Compound; System; Method; Remark; Harmonic wavenumber (intensity-weighted mean) [cm-1]
clean Ru(0001); "band of the C-C stretch of CH bonded to two C and Ru (mixed with the bend of CH bonded to two C and Ru; the 2nd highest in wavenumber of 5 such; 2 modes per cell) at the reacting site after the step RuCp2 → Ru(C5H5)* + C5H5*, 1.0 nm² supercell"; rev-vdW-DF2; "such values missed their lab check in r2SCAN+rVV10; the product may have lower forms"; 1270